Simulation summary

- Ge3 N4 O2 Si1 (P1), substitutional carbon impurity at the nitrogen site (site 2 of 4), 1 in 12: PBE (remark: doubtful) calculated E_LUMO − E_HOMO 1.216 eV
- beta-Si3N4 (P63/m), (0001) surface, 7.3 Å film: HSE06 ionization potential (IP) 6.62 eV
- ordered InSe0.5S0.5 (P-3m1), ultrathin sheet, 1 layer: PBEsol+D3 (remark: doubtful) ionization potential (IP) 6.17 eV
- CdS, (11-20) film, about 8 Å thick: LDA ionization potential (IP) 6.33 eV
- As1 B1 In1 P1(11-20) surface (P3m1), 5.6 Å film: r2SCAN (remark: doubtful: it includes the strain energy of another functional's geometry) surface energy per unit area 0.40 J m⁻²
- FeNiSi2 (P21): PBE a-axis lattice constant 4.464 Å, lattice parameter b 4.487 Å, cell length c 4.472 Å, crystallographic density D_x 6.329 g/cc, average nearest-neighbor distance 2.320 Å, cell angle beta (conventional cell) 90.54 degrees
- CuZnS4 (P21/c): PET-OMat-S (machine-learned potential) bulk modulus 70 GPa
- ordered Ga0.25Al0.75 (P2_1/m): r2SCAN mean density of states in a window of roughly ±0.2 eV centred on E_F 0.367 states/eV per atom
- Ge1 W1(001) surface (P2_13), 7.5 Å film: PBE surface energy per unit area 1.66 J m⁻²
- Mg2 S3 Zn1 (P-3m1): HSE06@PBE calculated E_g^dir 3.284 eV
- Ga2 Li1 Pd1(110) surface (Fm-3m), 6.6 Å film: PBE work function φ 4.11 eV
- NbWSe4 (P-6m2), neutral W-on-Se antisite (next to 3 Nb), 24-atom cell, from the pure elements: rVV10 E_f 4.23 eV
- GaAlNP (P3m1), (11-20) surface, 10.6 Å film: PBE average nearest-neighbor distance 2.000 Å, extent of the slab's atomic coordinates along the surface normal 9.945 Å, minimum interatomic distance 1.807 Å
- S1 Se1 W1 (P-3m1), ultrathin sheet, 1 layer: MACE-MPA-0+D3(BJ) (machine-learned potential) cleavage energy E_cl 0.54 J m⁻²
- In1 O3 Sc1 (P6_3/mmc), neutral scandium on the indium site, 30-atom cell, from the pure elements: LDA (remark: doubtful: it includes the strain energy of another functional's geometry) E_f -4.42 eV
- Pb2SnSe2Te (Imm2), (010) surface, 12.4 Å film: AM05 conduction band minimum below the vacuum level 3.47 eV